First-principles data

## single gas-phase pair of neutral Be and Hg atoms, lowest electronic state found, spin-unrestricted
scalar-relativistic Hartree-Fock results
remark: unlike r2SCAN's
excess of α over β electrons at an interatomic distance of 1.6 Å: 2

## single gas-phase pair of neutral Mo and Pd atoms, lowest electronic state found, spin-unrestricted
scalar-relativistic r2SCAN results
excess of α over β electrons at an interatomic distance of 0.3 Å: 0.00
excess of α over β electrons at an interatomic distance of 0.35 Å: 2
excess of α over β electrons at an interatomic distance of 0.4 Å: 0.00
excess of α over β electrons at an interatomic distance of 0.5 Å: 6
excess of α over β electrons at an interatomic distance of 0.7 Å: 4
excess of α over β electrons at an interatomic distance of 0.8 Å: 4